First-principles data

Calculations on a surface C atom (bonded to 3 H, and to C of the adsorbate; 0.4 Å above the adsorbate-free surface's top heavy atom) beside reacted HCOOH (turned into C2H5O2 (with CH3 from the slab, on Si)) on amorphous SiO2 with 2.1 OSiMe3 and 2.1 OH per nm² (θ = 0.69 nm⁻²) with r²SCAN on r²SCAN+rVV10 geometries (remark: one small patch, and a learned potential made the glass; the surface is metastable, as it has a lower form; other products may be lower) yield a ground-state Bader charge of C of -0.01 e and a q$_{Bader}$(C) with the core hole (hole charge included) of -1.11 e.

With r²SCAN on r²SCAN+rVV10 geometries, we obtain for a C atom (in C9H9O3Ru; bonded to O and Ru, and to 3 Ru of the surface; one of 2 alike) of the adsorbed product of the step Ru(dmbd)(CO)3 → C9H9O3Ru* + H* (Ru(dmbd)(CO)3 dissociates at a C-H bond of one of the diene's methyls; dmbd = 2,3-dimethylbutadiene) on Ru(0001), with a quarter layer of O in hcp hollows (2×2) (coverage 0.99 per nm²) (remark: the product may have lower forms) a ground-state Bader charge of C of 0.47 e, a q$_{Bader}$(C) with the core hole (hole charge included) of -0.24 e, an adsorbate Bader electron gain in the core-hole state (overstates charge transfer) of 1.09 and a highest minus lowest initial-state C 1s core-level shift (CLS) among like atoms of 0.05 eV.

Calculations on a C atom (in C6H17N2OZr; bonded to 3 H and N; one of 2 alike) of the adsorbed product of the step O-Zr(NEtMe)3* + H2O → O-Zr(NEtMe)2(OH)* + HNEtMe (earlier: Zr(NEtMe)4 binds at O-H and loses NEtMe as HNEtMe) on hydroxylated monoclinic ZrO$_{2}$($\bar{1}$11) surface (4.5 bridging OH/nm²) (θ = 0.75 nm⁻²) with r²SCAN on r²SCAN+rVV10 geometries (remark: the product may have lower forms) yield a ground-state Bader charge of C of 0.28 e, a q$_{Bader}$(C) with the core hole (hole charge included) of -0.81 e and an adsorbate Bader electron gain in the core-hole state (overstates charge transfer) of 0.15.

With r²SCAN on r²SCAN+rVV10 geometries, we obtain for a C atom (in C13H17HfO; bonded to 3 C and Hf) of the adsorbed product of the step O-H* + Hf(MeCp)2Me(OMe) → O-Hf(MeCp)2(OMe)* + CH4 on hydroxylated α-Al2O3(0001), with 15.3 bridging OH per nm² (coverage 0.73 per nm²) (remark: the product may have lower forms) a ground-state Bader charge of C of -0.20 e, a q$_{Bader}$(C) with the core hole (hole charge included) of -1.27 e and an adsorbate Bader electron gain in the core-hole state (overstates charge transfer) of 0.14.

Calculations on a C atom (bonded to 3 C and Ru; one of 2 alike) of intact adsorbed tricarbonyl(2,3-dimethylbutadiene)ruthenium on bare W(110) surface (θ = 0.88 nm⁻²) with r²SCAN on r²SCAN+rVV10 geometries (remark: at best metastable, as a reacted form is lower) yield a ground-state Bader charge of C of -0.09 e.

With r²SCAN on r²SCAN+rVV10 geometries, we obtain for a C atom (bonded to 2 O and C) of intact adsorbed EtCOOH on hydroxylated monoclinic HfO$_{2}$ ($\bar{1}$11) facet with 2.3 terminal OH and 2.3 μ-OH groups per nm² (θ = 0.76 nm⁻²) (remark: at best metastable, as a reacted form is lower; less sure, as electrons probably drifted into a level that the hole pulls down) a q$_{Bader}$(C) with the core hole (hole charge included) of 0.49 e and an adsorbate Bader electron gain in the core-hole state (overstates charge transfer) of 0.27.

With r²SCAN on r²SCAN+rVV10 geometries, we obtain for a C atom (in C2H11AlHfN3; bonded to 3 H and Al; C-Al 1.97 Å) of the adsorbed product of the step Hf-N-H* + AlMe3 → Hf-N-AlMe2* + CH4 (earlier: HfCl4 binds at N-H and loses Cl as HCl, then NH3 replaces the grafted group's Cl with NH2, releasing HCl (three times)) on (0001) surface of β-Si$_{3}$N$_{4}$ with NH$_{2}$ and NH coverages of 6.0 and 6.0 nm⁻² (θ = 0.67 nm⁻²) (remark: the product may have lower forms) a ground-state Bader charge of C of -0.67 e, a q$_{Bader}$(C) with the core hole (hole charge included) of -1.33 e and an adsorbate Bader electron gain in the core-hole state (overstates charge transfer) of 0.13.

With r²SCAN on r²SCAN+rVV10 geometries, we obtain for a C atom (in C6H15O3Si; bonded to 3 H and C; 2.7 Å above the adsorbate-free surface's top heavy atom) of reacted Si(OEt)4 (split into C6H15O3Si (on Ir and O) and C2H5O (on Ir)) on (2×2) phase of fcc-site O on Ir(111) at 1/4 ML coverage (θ = 0.98 nm⁻²) (remark: other products may be lower) a ground-state Bader charge of C of -0.01 e, a q$_{Bader}$(C) with the core hole (hole charge included) of -1.12 e and an adsorbate Bader electron gain in the core-hole state (overstates charge transfer) of 0.35.

Calculations on a C atom (bonded to O and Mo, and to 3 Mo of the surface; C-O 1.36 Å, C-Mo 2.51 Å, C-surface Mo 2.02 to 2.28 Å; one of 2 alike) of intact adsorbed Mo(CO)6 on bare Mo(110) (coverage 0.89 per nm²) with r²SCAN on r²SCAN+rVV10 geometries (remark: partly dissociated, with a bond stretched by over 18%) yield a ground-state Bader charge of C of -0.20 e, a q$_{Bader}$(C) with the core hole (hole charge included) of -0.71 e, an adsorbate Bader electron gain in the core-hole state (overstates charge transfer) of 1.07 and a highest minus lowest initial-state C 1s core-level shift (CLS) among like atoms of 0.08 eV.

Calculations on a C atom (in C2H5Zn; bonded to 2 H, C and Zn) of reacted ZnEt2 (split into C2H5Zn (on Ru) and C2H5 (on Ru)) on pristine RuAl(110) (θ = 1.00 nm⁻²) with r²SCAN on r²SCAN+rVV10 geometries (remark: other products may be lower) yield a ground-state Bader charge of C of -0.30 e, a q$_{Bader}$(C) with the core hole (hole charge included) of -1.11 e and an adsorbate Bader electron gain in the core-hole state (overstates charge transfer) of 0.70.

With r²SCAN on r²SCAN+rVV10 geometries, we obtain for a C atom (in C6H6N; bonded to H and 2 C; one of 5 alike) of the adsorbed product of the step OH* + aniline → NHPh* + H2O on hydroxyl-covered wurtzite-type ZnO(0001) bearing 5.6 bridge-bonded OH groups per square nanometer (θ = 0.92 nm⁻²) (remark: the slab has an unscreened polarization field; the product may have lower forms) a ground-state Bader charge of C of -0.05 e, a q$_{Bader}$(C) with the core hole (hole charge included) of -1.25 e, an adsorbate Bader electron gain in the core-hole state (overstates charge transfer) of 0.16 and a highest minus lowest initial-state C 1s core-level shift (CLS) among like atoms of 0.41 eV.